{"compound": "Cl at the symmetric (101̄3)[12̄10] tilt GB in Ru (hcp)", "system": "substituting for Ru, 2.25 solute atoms per nm²", "method": "r2SCAN meta-GGA", "minimum Cl-Ru internuclear distance [Å]": 2.34, "Q_Bader of solute Cl [e]": -0.52, "additional expansion perpendicular to the boundary plane vs. the clean boundary [Å]": 0.01}